First-principles data

1. Sn2TlSb [Pmmn]: r2SCAN+rVV10 heat of formation 0.1 eV atom⁻¹
2. Sc2Hf2Mn6NiAl [P-3m1]: r²SCAN heat of formation -0.2 eV atom⁻¹